First-principles data

r2SCAN + SOC predicts that MgZn4O5 [P3m1] has a Sc (undoped, 900 K) of -783 uV/K.

HSE06 + SOC predicts that Ge2IrY [Immm] has a Sc (undoped, 900 K) of -26 uV/K.

r2SCAN + SOC predicts that SbScTe3 [Pnma] (remark: The undoped crystal's own electrons and holes change the coefficient by 10 μV/K or more up to 10¹⁸ per cm³ at 600 K and up to 10¹⁹ at 900 K, and the second set's often at heavier doping and lower temperature too. Those values hang on the gap, and on giving electrons and holes the same relaxation time. r2SCAN usually makes a gap too narrow. HSE06 gives these bands a gap of 0.95 eV) has an intrinsic Seebeck coefficient along the a axis at 300 K of 537 uV/K and a thermopower S (undoped, b direction, 300 K) of -250 uV/K.

r2SCAN + SOC gives ordered CdTe0.2S0.8 [R3m] (remark: The undoped crystal's own electrons and holes change the coefficient by 10 μV/K or more up to 10¹⁹ per cm³ at 300 K, up to 10¹⁹ at 600 K and up to 10²⁰ at 900 K, and the second set's often at heavier doping and lower temperature too. Those values, of which some even have their sign reversed, hang on the gap, and on giving electrons and holes the same relaxation time. r2SCAN can close a real gap. HSE06 gives these bands a gap of 0.31 eV) an intrinsic Seebeck coefficient along the a axis at 600 K of -5 uV/K.